Simulation summary

tetragonal Au2 Ru1 Y3 (P4/mmm); DFT-HSE06; energy of formation -0.8 eV/atom
CaMgC3 (Pmn21); r2SCAN+D3(BJ)-ATM; energy of formation -0.1 eV/atom
hcp Ru (P63/mmc), -2% uniaxial strain along [1-100]; GFN1-xTB (tight binding); lowest optical phonon at the zone centre (negative if imaginary) 154.0 cm⁻¹
tetragonal Co2 Sb2 Zr1 (I4/mmm); r2SCAN+rVV10; energy of formation -0.1 eV/atom
monoclinic C2 Hf1 Ta1 V1 (C2); DFT-r2SCAN; volume 13 Å³/atom
tetragonal Mo1 Si2 V2 (P4/mbm); optB86b-vdW; energy of formation -0.4 eV/atom
orthorhombic Al2 Ca2 O5 (Ima2); DD-r2SCANH; computed smallest direct gap 6.958 eV
orthorhombic Mg1 O3 V1 (Cmcm); DFT-PBEsol; net moment 0.2 μB/atom